| Formula | Symmetry | Method | Theoretical least direct gap [eV] |
|---|---|---|---|
| CuHgSBr | Pmma, No. 51 | HSE06 | 1.95 |